Simulation summary

Formula  Space group  System  Theory  Remark  Energy of formation [eV]
Mo3Si4  I4/mmm, tetragonal  neutral V_Mo (10-fold site), supercell of 35 atoms, under silicon-rich conditions  r²SCAN  -  3.31
C3Ge3Si4Sn2  P1, triclinic  neutral Si_Sn (next to 1 C), 24-atom simulation cell, with respect to the elemental phases  PET-OMat-S (machine-learned potential)  -  -0.63
Cu2GaNi5  I4/mmm, tetragonal  neutral V_Ni (next to 4 Ga and 8 Ni), 32-atom simulation cell, with respect to the elemental phases  PET-OMat-S (machine-learned potential)  -  1.15
CuS8Sc5  F-43m, cubic  neutral V_S (next to 4 Sc), 28-atom simulation cell, with respect to the elemental phases  r²SCAN+D3(BJ)-ATM  -  4.93
C6Nb5Ti  C2/m, monoclinic  neutral V_C (site 2 of 2), 36-atom simulation cell, with respect to the elemental phases  r²SCAN  doubtful  0.41
GeLa2Ru2Si  P4mm, tetragonal  neutral Ge_Si, 24-atom simulation cell, with respect to the elemental phases  r²SCAN  -  0.29
Cd5S3Se2  Immm, orthorhombic  neutral V_Se, 30-atom simulation cell, with respect to the elemental phases  r²SCAN+D4+SOC  doubtful: it includes the strain energy of another functional's geometry  2.72
CaITeTl  R3m, rhombohedral  neutral V_Te, 28-atom simulation cell, with respect to the elemental phases  HSE  doubtful: it includes the strain energy of another functional's geometry  3.26
TiTa3  P4/mmm  neutral Ta vacancy (next to 4 Ta and 4 Ti), 32-atom cell, Ti-rich  GGA-PBEsol  -  2.61
Co5Ga3Sn2  P21/m  neutral Sn interstitial, 40-atom cell, from the pure elements  GGA-PBEsol  doubtful: it relaxed to a cell whose proportions differ from the given one's by over 8%  1.36
Fe3Pt2Ni3  Pmmm  neutral Fe-on-Ni antisite (next to 4 Fe, 4 Ni and 4 Pt), 32-atom cell, from the pure elements  GGA-PBEsol  -  0.10
Y3Cu2In3  P31m  neutral In vacancy, 24-atom cell, from the pure elements  r²SCAN  -  2.00